DFT results

- GaMnGe [P4/nmm], Sn atom occupying a Ga lattice site (Sn(Ga)), 1 in 8: PBEsol near-Fermi-level density of states (DOS, window half-width ≈ 0.4 eV) 0.604 states/eV per atom, spin polarization near EF -43.43 %, highest spin magnetic moment among all atomic sites 1.795 μB
- Sn₂La₂O₇ pyrochlore, Sc atom occupying a Sn lattice site (Sc(Sn)), 1 in 8: PBEsol energy of substitution -2.38 eV